First-principles data

We ran HSE06 at r2SCAN's lattice on the Si_La–Zr_La complex in hexagonal lanthana (charge +2, C1 but nearly Cs symmetry, local vibrational mode: the 2nd highest of 4 found about its light atoms) (remark: its lab check passed, but had no case like this) and found that its harmonic wavenumber is 843 cm-1.
When diffusion of the Si vacancy along the coincidence interface of B20 CoSi(001) with Ta-terminated WC-type TaN(0001) (lattices matched 8:21 by surface cells, in-plane rotation 0°, TaN lattice strained to fit by -0.5% and -1.5%) is calculated with DFT (PBEsol) (remark: the same calculation in r2SCAN missed its lab check; an idealized interface; not relaxed in its magnetic state; the interface was relaxed in a higher electronic state), the segregation energy from the same defect in bulk CoSi (negative if bound) is -1.69 eV.
We ran hybrid DFT (HSE06) on the Hf_Si–O_i complex in low quartz (silicon dioxide) (most stable geometry for each charge state) (remark: not checked against measurements) and found that its relaxation volume (charge 0) is 30.2 Å³, its slope of the formation energy with tensile biaxial strain in the (001) plane (charge 0) is -92 meV/%, its slope of the formation energy with tensile strain under uniaxial stress along [100] (charge 0, minimum over orientations) is -63 meV/% and its slope of the formation energy with tensile strain under uniaxial stress along [100] (charge 0, maximum over orientations) is -21 meV/%.
We ran DFT (r2SCAN) on vacancy-assisted Hf migration in aluminum (Fm-3m, No. 225) (substitutional on the Al site, paired with V_Al) and found that its magnetic moment of Hf (in the lowest state) is 0 μB, its relaxation volume (in the lowest state) is 3.2 Å³ and its shortest Hf-Al distance (in the lowest state) is 2.85 Å.
When Mg at the Cu Σ11 (332) symmetric tilt GB with [1-10] tilt axis (fcc) (solute on the most highly compressed Cu site, 1.20 nm² of boundary per solute atom) is calculated with DFT (r2SCAN) (remark: this method missed its lab check), the segregation energy from a substitutional site in bulk Cu (negative if bound) is 0.00 eV.
When a Ga atom (bonded to 4 O at 1.80 to 1.88 Å) in amorphous In-Ga oxide (In:Ga = 1:2) (defect-free, quenched sample 8) is calculated with LAK on r2SCAN geometries (remark: such values missed their lab check; a learned potential made the glass), the quadrupole coupling C_Q of ⁷¹Ga is 21.9 MHz.
We ran rev-vdW-DF2 on CH3O* → CH3* + O* on Al/Cu-terminated η2-CuAl(001) (axes b < c < a) (remark: not checked against measurements) and found that its reaction energy (each species adsorbed separately) is -0.89 eV.
When the aqueous cleavage of the Ge-Ge bond of Ge(OH)-Ge at a corner of a ten-atom cage cut from germanium and capped with H, as on a (111) face (a cluster model of germanium) by F⁻ (microsolvated by 3 additional H2O, c(etchant) = 1 mol/L, direct path without an adduct) is calculated with ωB97M-V/SMD//B3LYP-D4 (remark: this method missed its lab check; no saddle was found, so a constrained structure stands in for it), the Gibbs energy of the first transition state relative to the separated reactants (Ge-F forms and Ge-Ge breaks, 25 °C) is 108.5 kJ/mol.